Pb3 S1 Se4 Sn2 in I4/mmm, neutral Pb-on-Sn antisite, calculated in a cell of 30 atoms
functional: r2SCAN+rVV10
remark: doubtful: the cells may differ in a second way, such as a distortion that only some of them made, so their differences needn't come from the stated change
computed gap between filled and empty levels: 0.142 eV

Al1 F6 Rb3 in I4/m, neutral interstitial Cu atom, calculated in a cell of 30 atoms
functional: hybrid DFT (HSE06)
computed gap between filled and empty levels: 0.882 eV

3R-YCuO2, Mn substituting for Cu, 1 out of 7
functional: DFT-PBEsol
computed gap between filled and empty levels: 0.666 eV

beta-InSe, Cd substituting for Se, 1 out of 16
functional: HSE06+D3(BJ)
computed gap between filled and empty levels: 0.000 eV

CaAuAs in P63mc, neutral Ca vacancy, 24-atom cell
functional: hybrid DFT (HSE06)
computed gap between filled and empty levels: 0.000 eV

Hf1 Se3 Te1 Zr1 in Pm
functional: N12-SX
computed gap between filled and empty levels: 0.055 eV

Al1 N3 Ti4 in P63/mmc, Mn substituting for Ti (3-fold site), x_Mn = 12.5%
functional: hybrid DFT (HSE06)
remark: doubtful: the moment doesn't fit the electron count, so bands are partly filled on this k-mesh
computed gap between filled and empty levels: 0.000 eV
net spin moment of the cell: 0.776 μB
largest spin moment on one atom: 1.165 μB

Ag3 Nb1 S2 Se2 in Cmm2, Mo substituting for Nb, 1 out of 4
functional: hybrid DFT (HSE06)
computed gap between filled and empty levels: 1.143 eV
net spin moment of the cell: 1 μB
largest spin moment on one atom: 0.830 μB

Ba2 Na2 O2 S4 U1 in P-1, Cd substituting for Na, x_Cd = 25%
functional: hybrid DFT (HSE06)
computed gap between filled and empty levels: 1.920 eV
net spin moment of the cell: 1 μB
largest spin moment on one atom: 1.081 μB

ordered Sn0.125Ge0.625Si0.25 in Pmm2
functional: r2SCAN+rVV10+SOC
computed gap between filled and empty levels: 0.135 eV

chalcopyrite CuInTe2, Si substituting for Cu, 1 out of 8
functional: DFT-PBEsol
computed gap between filled and empty levels: 0.000 eV

Hg1 Pb5 Te6 in C2/m, neutral Pb vacancy defect (site 3 of 3), calculated in a cell of 36 atoms
functional: DFT (r2SCAN)
computed gap between filled and empty levels: 0.000 eV

Gd2 O7 Ti2 in Fd-3m, Eu substituting for Gd, 1 out of 8
functional: HSEsol
computed gap between filled and empty levels: 3.353 eV
net spin moment of the cell: 55 μB
largest spin moment on one atom: 6.902 μB

C1 Ge1 Si1 Sn1 in I212121, B substituting for C, 1 out of 8
functional: WC
computed gap between filled and empty levels: 0.000 eV

Ag1 Al1 O4 Zn2 in I-42m, Ge substituting for Al, 1 out of 4
functional: DFT-PBEsol
computed gap between filled and empty levels: 0.000 eV

Mo1 S3 Te5 W3 in P1, neutral Te vacancy defect (site 3 of 5), calculated in a cell of 24 atoms
functional: DFT (r2SCAN)
computed gap between filled and empty levels: 0.000 eV

TiZrTaSe6, Sn substituting for Ti in a sheet, 1 in 4
functional: WC
computed gap between filled and empty levels: 0.000 eV

V2O5 in Fdd2, neutral O vacancy (site 2 of 3), 28-atom cell
functional: HSEsol
computed gap between filled and empty levels: 2.205 eV

As7 B2 Ga1 In4 in Imm2
functional: BEEF-vdW
computed gap between filled and empty levels: 0.000 eV

Ag3 As2 Ca3 Sb1 in P31m
functional: hybrid DFT (HSE06)
computed gap between filled and empty levels: 0.051 eV

Cd1 S2 Te1 Zn2 in P3m1, neutral Zn-on-Cd antisite, calculated in a cell of 24 atoms
functional: DFT-PBEsol
computed gap between filled and empty levels: 0.199 eV

Mo1 S1 Se3 W1 in Pmm2, neutral Mo-on-Se antisite (site 2 of 3), calculated in a cell of 48 atoms
functional: optB88-vdW
computed gap between filled and empty levels: 0.281 eV

Pb5 S1 Se3 Te1 in Cm, neutral Pb-on-Se antisite (site 1 of 3), calculated in a cell of 30 atoms
functional: optB88-vdW
computed gap between filled and empty levels: 0.000 eV

SrZnSbF in P4/nmm, neutral Zn-on-Sb antisite, 32-atom cell
functional: rMS-RPBEl
computed gap between filled and empty levels: 0.000 eV

As4 Ga1 In5 Sb2 in P3m1
functional: hybrid DFT (HSE06)
computed gap between filled and empty levels: 0.025 eV

Pb8 S3 Se4 Te1 in P4/mmm, Cl substituting for Se (site 2 of 2), 1 out of 8
functional: MS1
computed gap between filled and empty levels: 0.000 eV

Bi1 Ge1 Sb1 Te4 in P2, neutral Bi-on-Te antisite (next to 1 Bi, 1 Ge and 2 Sb), calculated in a cell of 28 atoms
functional: vdW-DF3-opt2
computed gap between filled and empty levels: 0.000 eV

rhombohedral BiAlO3, Ta substituting for Al, 1 out of 8
functional: hybrid DFT (HSE06)
remark: doubtful: the k-points may have missed a band edge, or a crossing of bands
computed gap between filled and empty levels: 1.182 eV

As3 Ga2 In1 in Pmm2, neutral Ga vacancy defect (site 3 of 3), calculated in a cell of 24 atoms
functional: MS0
computed gap between filled and empty levels: 0.000 eV

O3 Sr1 V1 in P21/m
functional: hybrid DFT (HSE06)
computed gap between filled and empty levels: 2.509 eV
largest spin moment on one atom: 0.803 μB

Al2 C1 Nb3 in P4132
functional: MS0
computed gap between filled and empty levels: 0.000 eV

As3 Ca2 Zn2 in P-1, Au substituting for Zn (site 1 of 2), 1 out of 8
functional: DFT-PBEsol
computed gap between filled and empty levels: 0.000 eV